Calculated properties

thortveitite (Sc2Si2O7) (space group C2/m), (110) surface, 15.2 Å film by PBE => electron affinity 3.08 eV
In2GaP3 (100) surface (space group Imm2), 4.0 Å slab by HSE06@PBE => E_vac − E_VBM 5.84 eV